First-principles data

one Ti atom on free-standing monolayer 1H-WS2 with a vacancy of one W and all its six S neighbours / rev-vdW-DF2 on r²SCAN+rVV10 geometries (remark: not checked against measurements; the empty opening is metastable; leaving the opening costs more; this method shows no barrier at that structure) / barrier to pass through the sheet from its deepest site: -0.02 eV